Computed values

At the PBEsol+DMFT level, In₂CrAlO₆ (space group R3) shows a largest persistent d-electron local moment in the paramagnet of 2.928 Bohr magnetons and a highest instantaneous on-site magnetic moment of the d electrons of 3.061 Bohr magnetons. According to LDA, ZrMnFeP₂ (space group I-4m2) has a N(E) within ~0.4 eV of EF of 0.643 states/eV per atom. At the PBEsol level, a Cd-for-In substitution in ZrRhNiIn (space group F-43m) (1 in 8) shows a N(E) within ~0.4 eV of EF of 0.775 states/eV per atom. At the HSE06 level, a (100)-oriented slab of CaSn₄Se₆ (about 9 Å thick (on the ordered crystal's own axes), with S for the outermost Se) shows a work function Φ of 4.88 eV. At the HSE12 level, a neutral P vacancy (6-fold site) in CaRu₆P₄ (space group P-6m2) (33-atom cell) shows a N(E) within ~0.4 eV of EF of 0.342 states/eV per atom. At the PBEsol level, Si₃As₄ (space group P-43m) shows a computed largest energy gap near the Fermi level of 0.228 eV and a computed HOMO-LUMO energy gap ΔEHL of 0.228 eV. According to HSE06, CsSiTe₃ (space group Cc) has a computed largest energy gap near the Fermi level of 1.962 eV and a computed HOMO-LUMO energy gap ΔEHL of 1.962 eV. At the PBEsol level, MgCd₂STeSe (space group C2/c) shows an atomic volume of 22.7 A^3/atom. At the HSE06 level, the RbNiInCl₆(11-20) surface (space group P312) (12.7 Å film) shows a largest single-site spin moment (m_max) of 1.710 Bohr magnetons. According to r2SCAN+SOC, TiTa₂Ge₂ (space group P4/mbm) (remark: doubtful: it includes the strain energy of another functional's geometry) has a heat of formation of -0.47 eV/atom. According to PBEsol, Sr₂BeP₂ (space group Cmc2₁) (remark: without LO-TO splitting) has an ω_max(Γ) of 565 1/cm. At the r²SCAN level, Ti8Ta2Rh (space group P-1) shows a N(E) within ~0.4 eV of EF of 1.213 states/eV per atom. According to optB86b-vdW, a Ga-for-B substitution in MnB₂ (space group P6/mmm) (1 in 16) (remark: doubtful: it includes the strain energy of another functional's geometry) has an energy of substitution of 3.25 eV. According to WC, an In-for-Ga substitution (4-fold site) in Ga₄AlN₃P₂ (space group C2) (1 in 12) has a computed largest energy gap near the Fermi level of 1.262 eV and a computed HOMO-LUMO energy gap ΔEHL of 1.262 eV. According to r2SCAN+SOC, the La₂ScAg(110) surface (space group P4mm) (5.0 Å film) has a N(E) within ~0.2 eV of EF of 1.204 states/eV per atom. At the PET-OMAD-S (machine-learned potential) level, Li2CdSiTeSe3 (space group Cm) shows a bulk modulus B0 of 35 GPa. According to OFR2, the Nb₃Ni₂(110) surface (space group I4/mmm) (9.0 Å film) (remark: doubtful: it includes the strain energy of another functional's geometry) has an E_surf of 2.21 J/m². According to HSE06, the Pt₄Ni₅(100) surface (space group I4/mmm) (15.6 Å film) (remark: doubtful: the cells may be in different spin or electronic states, so their differences needn't come from the stated change) has a N(E) within ~0.2 eV of EF of 0.234 states/eV per atom, a DOS spin polarization near EF of -4.56 % and a largest single-site spin moment (m_max) of 1.319 Bohr magnetons. At the r²SCAN level, Cl substituting for S in AgCuHgGeS4 (space group I-4) (1 in 16) shows a lattice parameter a of 5.751 angstrom, a cell length c of 10.62 angstrom, a mean distance between the dopant and its 4 nearest neighbours of 2.854 angstrom and a ΔV/V (per-atom volumes) of 2.444 %. At the BEEF-vdW level, a neutral Zn vacancy (site 1 of 3) in Sr₄Zn₃Ga (space group Pmm2) (32-atom cell, from the pure elements) (remark: doubtful: it includes the strain energy of another functional's geometry) shows a defect formation enthalpy ΔHf of 0.69 eV. According to HSE12, the Bi₂Ge₂O₇(110) surface (space group C2/m) (11.3 Å film) has an ionization potential (IP) of 7.15 eV. According to r²SCAN, CoCu2Al4 (space group Cm) has an atomic volume of 13.2 A^3/atom. At the MACE-MPA-0 (machine-learned potential) level, a neutral Ru vacancy (next to 1 Co, 5 Ru, 4 Ta and 4 Ti) in Ti₃TaRu₃Co (space group P4mm) (32-atom cell, from the pure elements) shows a defect formation enthalpy ΔHf of 2.53 eV. According to HISS, the Sc₆PAs₅(010) surface (space group C2/m) (17.1 Å film) (remark: doubtful: it includes the strain energy of another functional's geometry) has an E_surf of 1.53 J/m².